transition-state theory on HSE06-D3(BJ)//r²SCAN+rVV10 gives the reaction O-H* + WCl5 → O-WCl4* + HCl on non-crystalline HfO2 with 6.7 surface OH groups per square nanometer (1.19 nm² supercell, gas pressure 10 Pa) (remark: not checked against measurements; one patch of a glass that a learned potential made; other bonds change too; with estimated vibrations) a kB T² d ln k_des/dT for the gaseous product at 250 °C of 0.44 eV and a log10 k in s⁻¹ for the product desorption step at 250 °C of 12.6.
transition-state theory on HSE06-D3(BJ)//r²SCAN+rVV10 gives the reaction Mo(CO)6 → Mo(CO)5* + CO at a full inhibitor layer of 2,2,6,6-tetramethyl-3,5-heptanedione (enol) (bound by Hthd + OH* → C11H19O2* + H2O; 1.4 per nm²) on non-crystalline SiO2 with 4.1 surface OH groups per square nanometer (1.45 nm² supercell, gas pressure 10 Pa) (remark: not checked against measurements; one patch of a glass that a learned potential made; the reference layer relaxed to a lower form; the separated products may be too high; the slab has a lower form; with estimated vibrations) a kB T² d ln k_des/dT for the gaseous product at 250 °C of 0.10 eV and a log10 k in s⁻¹ for the product desorption step at 250 °C of 12.6.
transition-state theory on r²SCAN+rVV10 predicts that the reaction O-H* + RuCp2 → O-Ru(C5H5)* + CpH (RuCp2 = bis(cyclopentadienyl)ruthenium) on non-crystalline Al2O3 with 7.2 surface OH groups per square nanometer (1.11 nm² supercell, gas pressure 10 Pa) (remark: not checked against measurements; one patch of a glass that a learned potential made; the slab has a lower form) has a kB T² d ln k_des/dT for the gaseous product at 250 °C of 0.85 eV, a log10 of the pre-exponential factor for product desorption in s⁻¹ at 250 °C of 18.5 and a log10 k in s⁻¹ for the product desorption step at 250 °C of 10.3.
transition-state theory on HSE06-D3(BJ)//r²SCAN+rVV10 gives the reaction O-H* + MoO2Cl2 → O-MoO2Cl* + HCl at a full inhibitor layer of 3-hexyne (bound by hexyne + H* → C6H11*; 2.7 per nm²), less one molecule per cell, on non-crystalline TiO2 with 4.1 surface OH groups per square nanometer (1.46 nm² supercell, gas pressure 10 Pa) (remark: not checked against measurements; one patch of a glass that a learned potential made; the separated products may be too high; with estimated vibrations) a kB T² d ln k_des/dT for the gaseous product at 400 °C of 0.38 eV and a log10 k in s⁻¹ for the product desorption step at 400 °C of 12.2.
transition-state theory on HSE06-D3(BJ)//r²SCAN+rVV10 predicts that the reaction [C5H7O2]* + Ru(dmbd)(CO)3 → [C5H7O2]Ru(dmbd)(CO)2* + CO (Ru(dmbd)(CO)3 = tricarbonyl(2,3-dimethylbutadiene)ruthenium) at a full inhibitor layer of acetylacetone (enol) (bound by Hacac + NH2* → C5H7O2* + NH3; 3.4 per nm²) on a-Si3N4 with 4.3 NH2/nm² and 4.3 NH/nm² (1.16 nm² supercell, gas pressure 10 Pa) (remark: not checked against measurements; its edge-sharing tetrahedra may be unusually reactive; one patch of a glass that a learned potential made; the slab has a lower form; with estimated vibrations) has a kB T² d ln k_des/dT for the gaseous product at 250 °C of 0.21 eV and a log10 k in s⁻¹ for the product desorption step at 250 °C of 10.6.
transition-state theory on r²SCAN+rVV10 predicts that the reaction C5H7O2* + H2 → Hacac + H* at a full inhibitor layer of acetylacetone (enol) (bound by Hacac + OH* → C5H7O2* + H2O; 2.8 per nm²) on native oxide of Co metal (wurtzite CoO(0001) model, 5.7 bridging OH groups per nm²) (1.40 nm² supercell, gas pressure 10 Pa) (remark: this method missed its lab check on layers' densities and losses) has a kB T² d ln k_des/dT for the gaseous product at 250 °C of 0.73 eV, a log10 of the pre-exponential factor for product desorption in s⁻¹ at 250 °C of 18.1 and a log10 k in s⁻¹ for the product desorption step at 250 °C of 11.1.
transition-state theory on r²SCAN+rVV10 gives the reaction C4H7O* + H2O → butanal + OH* at a full inhibitor layer of butanal (bound by butanal → C4H7O* + ½ H2; 5.9 per nm²) on Mo(110) (clean surface) (1.54 nm² supercell, gas pressure 10 Pa) (remark: this method missed its lab check on layers' densities and losses; the reference surface relaxed to a lower form) a kB T² d ln k_des/dT for the gaseous product at 250 °C of 0.64 eV, a log10 of the pre-exponential factor for product desorption in s⁻¹ at 250 °C of 18.7 and a log10 k in s⁻¹ for the product desorption step at 250 °C of 12.6.
transition-state theory on optB88-vdW//r²SCAN+rVV10 gives the reaction O-H* + Hf(MeCp)2Me(OMe) → O-Hf(MeCp)2(OMe)* + CH4 (Hf(MeCp)2Me(OMe) = methoxo(methyl)bis(methylcyclopentadienyl)hafnium) on non-crystalline Ta2O5 with 4.7 surface OH groups per square nanometer (1.27 nm² supercell, gas pressure 10 Pa) (remark: not checked against measurements; one patch of a glass that a learned potential made; the slab has a lower form) a kB T² d ln k_des/dT for the gaseous product at 250 °C of 0.16 eV and a log10 k in s⁻¹ for the product desorption step at 250 °C of 11.7.
transition-state theory on r²SCAN+rVV10 predicts that the reaction Ru(chd)(CO)3 → Ru(chd)(CO)2* + CO (Ru(chd)(CO)3 = tricarbonyl(1,3-cyclohexadiene)ruthenium) on O-terminated TiN(111) with 1 ML O on the sites of the next N layer and H on 1/3 of the O atoms (0.93 nm² supercell, gas pressure 10 Pa) (remark: not checked against measurements) has a kB T² d ln k_des/dT for the gaseous product at 250 °C of 0.20 eV, a log10 of the pre-exponential factor for product desorption in s⁻¹ at 250 °C of 14.5 and a log10 k in s⁻¹ for the product desorption step at 250 °C of 12.5.